Compound; Space group; Case; Theory; Remark; Net magnetic moment [μB per atom]
CoIrGeSi; Pmm2, orthorhombic; -; WC; -; 0.15
PbSrFeBiO₆; F4̄3m, cubic; -; PBEsol; not the ground state; 0.29
Li₂MnFeO₄; P2, monoclinic; +1.5% [010] uniaxial strain; LDA+U; -; 0.00
BaNiTl4; Pmma; -; PBE; -; 0.00